DFT results

compound  symmetry  system  functional  remark  result
TiAl3 intermetallic  I4/mmm  substitutional vanadium impurity at the Ti site, Δμ_i ≤ 0 and vacancy E_f ≥ 0 as the only bounds on the rich limits, no limits from other compounds  PBEsol on r2SCAN geometries  not checked against measurements  heat of solution of bulk vanadium at the Ti-rich limit 0.54 eV; heat of solution of bulk vanadium at the Al-rich limit -1.08 eV
nickel interstitial in amorphous Zn2SiO4  -  q = +2 e, Fermi level in mid-gap, arithmetic mean over the global-minimum sites of the cells  r²SCAN  not checked against measurements; a learned potential made the glass  insertion energy relative to bulk Ni -0.12 eV; solution energy relative to a free Ni atom -4.71 eV
vanadium interstitial in amorphous TiB2  -  atom relaxed after insertion at the largest voids, unweighted mean over sites  RPBE on r2SCAN geometries  not checked against measurements; a learned potential made the glass; the glass settled further at some sites  insertion energy relative to bulk V -1.04 eV
an extra Zn atom in amorphous HfO2  -  charge 0, mean over cells' lowest sites  PBEsol on r2SCAN geometries  not checked against measurements; a learned potential made the glass; charge or spin leaves the guest in some cells; the glass settled further in some cells  insertion energy relative to bulk Zn 1.60 eV; solution energy relative to a free Zn atom 0.02 eV
titanium aluminum nitride (Ti2AlN)  P63/mmc  substitutional Cr impurity at the Ti site (Cr_Ti)  r²SCAN  not checked against measurements  heat of solution of chromium (references: bulk Cr and bulk Ti) 1.82 eV
cobalt interstitial in amorphous Ge2As3Se5  -  q = -1 e, Fermi level in mid-gap, arithmetic mean over the global-minimum sites of the cells  HSE06 on r2SCAN geometries  not checked against measurements; a learned potential made the glass; the guest binds to a flaw of the glass in some cells  solution energy relative to a free Co atom -3.25 eV
silicon interstitial in amorphous W64B20N16  -  atom relaxed after insertion at the largest voids, unweighted mean over sites  r²SCAN  not checked against measurements; a learned potential made the glass  insertion energy relative to bulk Si 0.03 eV
molybdenum carbide (Mo2C)  Pbcn  substitutional Si impurity at the C site (Si_C)  r²SCAN  not checked against measurements  solution energy of Si relative to bulk Si and diamond 3.18 eV
titanium interstitial in amorphous Ru72B28  -  atom relaxed after insertion at the largest voids, unweighted mean over sites  RPBE on r2SCAN geometries  not checked against measurements; a learned potential made the glass  insertion energy relative to bulk Ti -0.95 eV
gallium interstitial in amorphous TaB2  -  atom relaxed after insertion at the largest voids, unweighted mean over sites  PBEsol on r2SCAN geometries  not checked against measurements; a learned potential made the glass; an estimate, as the glass settled further at some sites  insertion energy relative to bulk Ga 1.16 eV
titanium aluminum nitride (TiAlN2)  I41/amd  substitutional Ta impurity at the Al site (Ta_Al), ordered phase of the alloy  RPBE on r2SCAN geometries  not checked against measurements  heat of solution of tantalum (references: bulk Ta and bulk Al) -0.19 eV
an extra Ir atom in amorphous Y2Si2O7  -  charge +3, Fermi level at mid-gap, mean over cells' lowest sites  HSE06 on r2SCAN geometries  not checked against measurements; a learned potential made the glass; the glass settled further in some cells  solution energy relative to a free Ir atom -2.51 eV